DFT results

Calculations on Fe4NiAl5 in P4/mmm with r²SCAN (remark: doubtful: the cell isn't fully relaxed) yield a near-Fermi-level density of states (DOS, window half-width ≈ 0.4 eV) of 0.769 states/eV per atom, a spin polarization around the Fermi energy of -45.57 % and a largest on-site spin moment of 1.896 μ_B. Calculations on Pd2SeTeS2 in P1, No. 1 with MS-PBEl (remark: doubtful: it includes the strain energy of another functional's geometry) yield an E_f of -0.19 eV/atom. With GGA-PBEsol, we obtain for ordered Ba0.5Sr0.5O2 in Cmmm, No. 65 an atomic volume of 14.9 Å3/atom. With GGA-PBEsol, we obtain for the VRhNiZn (110) surface in P4mm, No. 99 (7.7 Å film) a surface energy per unit area of 2.27 J/m2. Calculations on the (010) surface of Ca5As4P4 in C2/m (12.1 Å film) with HSE yield an electron affinity (EA) of 2.12 eV. With LDA, we obtain for the neutral Rh vacancy in Li2RhGa in F-43m, No. 216 (32-atom cell, from the pure elements) a defect formation enthalpy ΔHf of 1.21 eV. Calculations on a thin (101)-oriented layer of NbPd (about 9 Å thick ({111} on the underlying cubic axes), with Mn for the outermost Nb) with SCAN+rVV10 yield a near-Fermi-level density of states (DOS, window half-width ≈ 0.2 eV) of 0.697 states/eV per atom, a spin polarization around the Fermi energy of -9.94 % and a largest on-site spin moment of 4.209 μ_B. With r2SCAN+rVV10, we obtain for the neutral Cr vacancy in HgCrF6 in R-3, No. 148 (32-atom cell) a total magnetic moment per cell of 2 μ_B and a largest on-site spin moment of 0.980 μ_B. With TPSS, we obtain for Ga replacing Sn (next to 6 Nb and 6 Sn) in TiNbCSn in P-6m2, No. 187 (1 in 8) (remark: doubtful: it includes the strain energy of another functional's geometry) a substitution energy of -0.53 eV. Calculations on a neutral Ag-on-Sn antisite defect in AgSnBi in R-3m, No. 166 (24-atom cell, from the pure elements) with r2SCAN+SOC (remark: doubtful: it includes the strain energy of another functional's geometry) yield a defect formation enthalpy ΔHf of 0.20 eV. Calculations on the (010) surface of Tl5BiTe4 in C2/m (9.0 Å film) with GGA-PBEsol yield an E_vac − E_VBM of 4.30 eV. Calculations on LaYMo2O8 in I-4m2, No. 119 with r2SCAN+rVV10 yield a magnetic moment per atom of 0.17 μ_B/atom. With r2SCAN+SOC, we obtain for Hf replacing Zr (site 3 of 3) in Zr5Ru6Al in C2/m, No. 12 (1 in 10) (remark: doubtful: it includes the strain energy of another functional's geometry) a substitution energy of -0.31 eV. Calculations on TlSnCl3 in P-1 with HISS yield a calculated maximum gap around the Fermi energy of 3.815 eV and a calculated highest occupied to lowest unoccupied eigenvalue gap of 3.815 eV. With r²SCAN, we obtain for a neutral Al-on-Ir antisite defect in Ti2IrNiCu2Al2 in P-4m2, No. 115 (32-atom cell) an average outward displacement of the defect's nearest neighbors of 0.062 Å and a max. displacement of host atoms of 0.072 Å. Calculations on BaB2SnO6 in R-3, No. 148 with mBJ yield a calculated maximum gap around the Fermi energy of 5.549 eV and a calculated highest occupied to lowest unoccupied eigenvalue gap of 5.549 eV. With r2SCAN+D3(BJ), we obtain for Al substituting for Mo (site 2 of 2) in WMoS4 in R3m (25% Al) (remark: doubtful: the cells may differ in a second way, such as a distortion that only some of them made, so their differences needn't come from the stated change) a lattice parameter a of 3.180 Å, a c lattice constant of 73.75 Å, a mean distance between the dopant and its 6 nearest neighbours of 2.364 Å and a change in average atomic volume of 0.251 %. With HSE12s, we obtain for Au4In5Sn3 in I-42m an atomic volume of 24.3 Å3/atom. With r²SCAN, we obtain for the ordered Ba2.5Ca0.5Mg2 (101) surface in P4/mmm, No. 123 (8.4 Å film) a ⟨dNN⟩ of 3.676 Å, a slab thickness between the outermost nuclei of 8.467 Å and a smallest interatomic separation of 3.395 Å. Calculations on Pb replacing Ag in AgH3NBr in P2_1/m, No. 11 (1 in 8) with DD-PBE0 yield a calculated highest occupied to lowest unoccupied eigenvalue gap of 2.150 eV, a total magnetic moment per cell of 1 μ_B and a largest on-site spin moment of 0.191 μ_B. With AM05, we obtain for Ga replacing Si (site 1 of 3) in GeSi6 in I4_1/amd, No. 141 (1.67% Ga) a calculated maximum gap around the Fermi energy of 0.358 eV and a calculated highest occupied to lowest unoccupied eigenvalue gap of 0.000 eV. With HSE06+D3(BJ), we obtain for an atomically thin sheet of TaMo2S3Se3 in Cm, No. 8 (1 layer) (remark: doubtful) a work function Φ of 5.76 eV. Calculations on In6Ga6PN9As2 in P3m1, No. 156 (middle pair) with BEEF-vdW (remark: doubtful: it includes the strain energy of another functional's geometry) yield a pair interaction energy (negative = attractive) of -0.320 eV. With HSE, we obtain for Hf replacing La (next to 4 La and 12 Pt) in La3YPt8 in Cm, No. 8 (1 in 9) (remark: doubtful: the average over energy may be far from the value at the Fermi level itself, and can even change the other way) a near-Fermi-level density of states (DOS, window half-width ≈ 0.4 eV) of 0.376 states/eV per atom. With GGA-PBEsol, we obtain for the Hf2ZrO (100) surface in Pnna, No. 52 (8.3 Å film) a surface energy per unit area of 2.56 J/m2. With GGA-PBEsol, we obtain for As replacing O (site 1 of 4) in TaVO5 in Pnma, No. 62 (1 in 20) a substitution energy of 6.53 eV. With GGA-PBEsol, we obtain for a (0001) film of CaY3 (about 11 Å thick ({0001} on the underlying hexagonal axes), with Sr for the outermost Ca) a work function Φ of 3.13 eV. Calculations on the (0001) surface of LaBiO3 in R-3 (9.9 Å film) with r²SCAN yield an electron affinity (EA) of 0.56 eV. With vdW-DF-cx, we obtain for a neutral Si self-interstitial in Hf2ZrPd4Si4 in C2/m, No. 12 (33-atom cell) a calculated highest occupied to lowest unoccupied eigenvalue gap of 0.000 eV. With HSE, we obtain for Pt replacing Ni (site 2 of 3) in WNi7 in P-6m2, No. 187 (1 in 21) a near-Fermi-level density of states (DOS, window half-width ≈ 0.4 eV) of 0.575 states/eV per atom. Calculations on Cd substituting for Zn in Lu2ZnO4 in C2/m (1 in 4) with HSE yield a calculated maximum gap around the Fermi energy of 4.032 eV and a calculated highest occupied to lowest unoccupied eigenvalue gap of 4.032 eV. Calculations on the (100) surface of BaAgSi in Immm (4.5 Å film) with BLYP (remark: doubtful) yield a near-Fermi-level density of states (DOS, window half-width ≈ 0.2 eV) of 0.563 states/eV per atom.